Simulation summary

When the initial uptake of PH3 with no inhibitor on Si(100)-(2×1), with one H on each dimer atom versus amorphous SiO2 with 4.1 OH per nm² (precursor at 10 Pa) is calculated with transition-state theory on rev-vdW-DF2//r2SCAN+rVV10 (no better than guessing on published processes) (remark: this method missed its lab check on sticking probabilities; first steps on ideal surfaces, not a film's selectivity; one patch of a glass that a learned potential made; the limits are for a further step that takes 1 s or no time; the slab has a lower form; this approach missed its lab check on selectivity), the lower bound on log10 of the uptake rate on hydrogen-terminated silicon relative to SiO2 at 400 °C is 3.3, the lower bound on log10 of the uptake rate on hydrogen-terminated silicon relative to SiO2 at 500 °C is 1.4, the lower bound on log10 of the uptake rate on hydrogen-terminated silicon relative to SiO2 at 600 °C is 0.1, the upper-bound log10 relative uptake rate on H-passivated Si with respect to SiO2 at 400 °C is 7.5, the upper-bound log10 relative uptake rate on H-passivated Si with respect to SiO2 at 500 °C is 7.4 and the upper-bound log10 relative uptake rate on H-passivated Si with respect to SiO2 at 600 °C is 6.7.
We ran transition-state theory with Eckart tunneling on PW6B95-D3(BJ)//ωB97X-D3(BJ) on the gas-phase reaction Si(CH3)3(NHSi(CH3)3) + C6H5OH → Si(CH3)3(OC6H5) + Si(CH3)3(NH2) (second reactant: a molecular model of a phenolic hydroxyl; surface modeled: an oxidised carbon mask, or a resist) (remark: not checked against measurements; part of the path wasn't followed, so the barrier may be higher) and found that its log₁₀ of the second-order rate constant (cm³ molecule⁻¹ s⁻¹) in the infinite-pressure limit at 100 °C is -27.8, its log₁₀ of the second-order rate constant (cm³ molecule⁻¹ s⁻¹) in the infinite-pressure limit at 200 °C is -25.5, its log₁₀ of the second-order rate constant (cm³ molecule⁻¹ s⁻¹) in the infinite-pressure limit at 300 °C is -23.9 and its log₁₀ of the second-order rate constant (cm³ molecule⁻¹ s⁻¹) in the infinite-pressure limit at 400 °C is -22.9.
We ran DFT-HSE06 on chlorine substituting for oxygen in amorphous indium gallium zinc oxide (In:Ga:Zn = 1:3:2) (remark: a learned potential made the glass; not checked against measurements) and found that its width (standard deviation) of the distribution over sites of V_O filling energies (from half a molecule of Cl2, charge going from 0 to +1, EF = E_CBM) is 0.49 eV and its width (standard deviation) of the distribution over sites of V_O filling energies (from half a molecule of Cl2, charge going from +2 to +1, EF = E_CBM) is 0.61 eV.
When the reaction N-InMe2* + NH3 + NH3 → N-InMe(NH2)* + CH4 + NH3 (co-reactant's ligand exchange; following N-H* + InMe3 → N-InMe2* + CH4; the grafted In is bonded to one N and two NH2 of the surface) on β-Si3N4(0001) surface with 6.0 NH2/nm² and 6.0 NH/nm² (surface cell area 1.50 nm²) is calculated with rev-vdW-DF2//r2SCAN+rVV10 (remark: not checked against measurements), the co-adsorption energy of the two molecules in the initial state, with negative values meaning binding is -0.73 eV, the overall reaction energy, from separated reactants to separated products is -0.54 eV, the overall reaction energy at the best site found, separated reactants to separated products is -0.64 eV, the reaction energy excluding product desorption (separated reactants to adsorbed products) is -1.16 eV and the total desorption energy for the two gaseous byproducts is 0.62 eV.
When a Zn atom (bonded to 5 O; to 4 O without the defect; 2.68 Å from the defect) at interstitial H (charge +1; as a hydroxyl; nearest metals Ga at 2.3 Å, Ga at 2.5 Å, Zn at 2.7 Å, Ga at 3.3 Å and In at 3.3 Å) in amorphous 2:1:2 indium-gallium-zinc oxide is calculated with HSE06 on r2SCAN geometries (remark: such values missed their lab check; a learned potential made the glass; includes a lasting rearrangement of the glass), the ⁶⁷Zn C_Q is -14.6 MHz.
When the L12 Al3Sc(111) / 11 atomic planes of N-terminated rock-salt TiN(111) / L12 Al3Sc(111) junction (bottom/middle/top, coincidence cell of 1:4:1 surface cells, strained by ≤ 2.3%, parallel close-packed rows, top and bottom leads aligned) is calculated with r2SCAN + Landauer transport (remark: this method missed its lab check on sharp joins of pure metals; an idealized interface), the ASR (area-specific resistance) is 4.79 fΩ m², the mean electron reflection probability is 72.1 % and the conductance per area from the Landauer formula is 0.1506 ×10¹⁵ S/m².
When Cr on Hf's site in monoclinic HfO2 (space group P21/c) (net spin 2 μB at charge +2 and 1 μB at charge +1) is calculated with DD-r2SCAN (remark: the same atoms are lower as another defect; the host also self-traps holes; such values missed their lab check), the E_abs for hole photoemission to the valence band from q = +2 (vertical) is 1.90 eV.
When a Zn atom (bonded to 4 O; 2.46 Å from the defect) at interstitial H (charge +1; as a hydroxyl; nearest metals Zn at 2.3 Å, Zn at 2.5 Å, Zn at 2.5 Å, In at 2.6 Å and In at 2.7 Å) in amorphous 3:1:2 indium-gallium-zinc oxide is calculated with DFT-r2SCAN (remark: not checked against measurements; a learned potential made the glass; without the cell's charged background, about 0.2 eV higher per unit of positive charge; with the core hole its sign may differ), the initial-state Zn 1s core-level binding energy shift relative to the Zn average in the defect-free film is 0.00 eV and the initial-state Zn 1s core-level binding energy shift relative to the same atom in the defect-free structure is -0.11 eV.